GaIn2PAs2 [Cm], (010) face, 4.2 Å film / PBEsol / ⟨dNN⟩ 2.416 angstrom / height difference between the highest and lowest nuclei in the film 2.762 angstrom / minimum interatomic distance 2.326 angstrom
WC-type tungsten mononitride, neutral N vacancy (V(N)), 36-atom cell, N-rich / PBEsol / formation energy 0.03 eV
InScN2 [R-3m], neutral N vacancy (V(N)), 28-atom cell / PBE / calculated largest gap near EF 1.498 eV / calculated energy gap between occupied and unoccupied states 0.000 eV
FeIBr, free-standing 2D crystal / PBEsol / electronic DOS in a window of about ±0.4 eV centered on the Fermi energy 0.943 states/eV per atom / spin polarization P close to the Fermi level -90.38 % / largest local spin magnetic moment μ_spin 3.317 Bohr magnetons
α-PbO2-type germanium(IV) oxide, (010) face, 13.5 Å film / PBEsol / electron affinity 6.50 eV
Ga6Al5InAs3Sb9 [Cm] / r²SCAN / ΔEf -0.30 eV atom⁻¹
D022 InPd3 / PET-OMat-S (machine-learned potential) / volume per atom 16.4 Å3/atom
PtZrSi [F-43m], Lu on the Zr site (Lu(Zr)), 1 in 8 / PBE / lattice parameter a 6.151 angstrom / avg. dopant–NN distance (4 neighbors) 2.728 angstrom / per-atom volume change ΔV/V0 1.042 %
CaSnF2I2 [P4mm], sheet, 2 layers / LDA (remark: doubtful) / electron affinity 3.82 eV
vacancy-ordered double perovskite rubidium hexachloropalladate(IV) / PBEsol / linear birefringence (e-ray index minus o-ray index) 0.000
zinc-blende SiGe [F-43m] / r²SCAN / ω_max(Γ) of the simulation cell 417.6 1/cm
Co2PAs [Pmn21], (010) face, 5.2 Å film / PBE (remark: doubtful: it includes the strain energy of another functional's geometry) / surface energy per unit area 1.70 J/m^2
Zn4CdSe5 [I-4m2], (100) face, 8.1 Å film / PET-OMat-S+D3(BJ) (machine-learned potential) / surface energy per unit area 0.51 J/m^2
RhIr [Pmmm], (110) face, 4.4 Å film / MS2 / E_vac − EF 5.39 eV
TiPI [P3m1], free-standing 2D crystal, 2 layers / HSE06 (remark: doubtful: the step to a band edge, which was taken from another method's bands, may not hold here) / calculated VBM–CBM gap 0.45 eV
ZrTiNTe2 [R3m], free-standing 2D crystal, 1 layer / optB88-vdW / electronic DOS in a window of about ±0.2 eV centered on the Fermi energy 0.406 states/eV per atom